Bi₂Se₃ (#164) by r2SCAN+rVV10 => total magnetic moment per atom 0.00 μ_B/atom
NbTeI (#12) by r2SCAN+rVV10 => volume 29.1 Å3/atom
SrAuAl (#198) by isotropic Eliashberg theory in r2SCAN => Tc (iso. Eliashberg, r2SCAN) 0.0 K
RaPbF4 (Cm) by HSE06 => volume 19.9 Å3/atom
Zr₅Si₃O (#193) by r²SCAN => crystallographic density Dx 6.10 g/cm3, energy relative to competing phases 7 meV per atom, crystal binding energy relative to isolated atoms 6.42 eV/atom, density of states at the Fermi energy 0.45 per eV per atom
LiNbF₆ (#148) by r2SCAN+D4 => volume 12.9 Å3/atom
GaTeCl (#58) by r2SCAN+D4 => total magnetic moment per atom 0.00 μ_B/atom
blue gold (AuIn₂) by GGA-PBEsol => computed Eg 0.00 eV [experiment: band gap 0 eV (a metal, no gap)]